First-principles data

We ran HSE06-D3(BJ)//r2SCAN+rVV10 with a ωB97M-V cluster correction on the reaction O-H* + AsCl3 → O-AsCl2* + HCl (first ligand exchange) on α-cristobalite SiO2(101) with 4.9 single silanols per nm² (1.63 nm² cell) (remark: r2SCAN+rVV10 missed its lab check on barriers) and found that its activation energy from the adsorbed state is 0.99 eV, its relative energy of the TS (separated reactants = 0) is 0.36 eV, its reverse activation barrier Ea,r with respect to the adsorbed products is 0.65 eV and its maximum rise in energy from any state to a later one on the full reaction and desorption profile is 0.99 eV.

We ran DD-RSH-CAM on Gd substituting for Al in cubic aluminium phosphide and found that its r_min(Gd–P), charge state q = +2 is 2.74 Å, its distance of the Gd atom from the lattice site, charge +2 is 0.94 Å, its r_min(Gd–P), charge state q = +1 is 2.66 Å, its distance of the Gd atom from the lattice site, charge +1 is 0.62 Å, its r_min(Gd–P), charge state q = 0 is 2.63 Å and its distance of the Gd atom from the lattice site, charge 0 is 0.19 Å.

When Rh(cyclo[CCHCHCHCH]) adsorbed on Al/Rh-terminated RhAl(110) precovered with 3.0 Cl per nm² (1.01 nm² cell) is calculated with rev-vdW-DF2 (remark: this method missed its lab check on clean surfaces), the ΔEf (vs. Rh(s), CH4(g), H2(g)) is 6.03 eV.

When an O self-interstitial in m-zirconium dioxide (net spin 1 μB at charge -1 and 0 μB at charge -2) is calculated with r²SCAN (remark: one charge is never the lowest (negative U); such barriers missed their lab check, and real ones can be far lower), the electron capture barrier Eb (classical, CCD, initial charge state q = -1) is 0.18 eV.

When Sb in an interstitial position in zinc-blende gallium(III) phosphide (in the lowest form on its migration path) is calculated with r²SCAN (remark: a rival form or path lies close; not checked against measurements), the relaxation volume for q = +1, EF at the VBM is 37.3 Å^3 and the relaxation volume for q = +1, EF at the CBM is 34.2 Å^3.

We ran PBE0-D3(BJ)//ωB97X-D3(BJ) on the gas-phase abstraction Al(CH3CH(CH3)O)(CH3)2 + Br → Al(CH3CH(CH3)O)(CH2)(CH3) + HBr and found that its ΔH of reaction at 298 K is 45.2 kJ/mol.

When an ordered alloy with Bi on 1 of 16 W sites in tungsten (Im-3m) (neutral W15Bi cell of symmetry Pm-3m, in tension along [100], other stresses relaxed) is calculated with GGA-PBEsol, the true stress at 15% elongation is 21.0 GPa, the true stress at 16.2% elongation is 20.8 GPa and the true stress at 17.5% elongation is 20.0 GPa.

When the reaction CoCp(CO)2* → Co(cyclo[CCHCHCHCH])(CO)2* + H* on Co/Si-terminated CoSi(100) precovered with 6.4 Cl per nm² (1.56 nm² cell) is calculated with r2SCAN+rVV10//rev-vdW-DF2 (remark: the same calculation in rev-vdW-DF2 missed its lab check on clean surfaces' barriers; the surface itself rearranges; the energy of spin polarization is rev-vdW-DF2's; the layer rearranges into a higher form than its reference, and a lower one may exist; the slab's lower magnetic state isn't used), the ETS − EIS, with the adsorbed reactant as initial state is 0.77 eV.